First-principles data

Crystal & Space group & Theory & Result \\
\hline
VMo$_{2}$Cr & No. 225 & r2SCAN meta-GGA & NN Mo–Cr separation 2.62 Å; NN V–Mo separation 2.62 Å \\
Cs$_{2}$RbRuCl$_{6}$ & No. 225 & r²SCAN+rVV10 & NN Ru–Cl separation 2.36 Å; NN Rb–Cl separation 3.02 Å; NN Cs–Cl separation 3.82 Å \\
TiVGaC & P-6m2 & r2SCAN meta-GGA & NN V–C separation 2.04 Å; NN Ti–C separation 2.09 Å; NN V–Ga separation 2.70 Å; NN Ti–Ga separation 2.80 Å \\
V$_{2}$AuC & No. 194 & r2SCAN meta-GGA & NN V–C separation 2.00 Å; NN V–Au separation 2.82 Å \\
Zr$_{2}$TaFe$_{5}$B$_{2}$ & No. 127 & r2SCAN meta-GGA & NN Fe–B separation 2.10 Å; NN Ta–Fe separation 2.55 Å; NN Zr–B separation 2.60 Å \\
SrAu$_{4}$As$_{2}$ & No. 136 & r2SCAN meta-GGA & NN Au–As separation 2.57 Å; NN Sr–As separation 3.15 Å \\
HgMn$_{3}$O$_{7}$ & No. 148 & r²SCAN+U & NN Mn–O separation 1.84 Å; NN Hg–O separation 2.13 Å \\
rubidium iron tetrafluoride & No. 57 & r²SCAN+U & NN Fe–F separation 1.87 Å; NN Rb–F separation 2.79 Å \\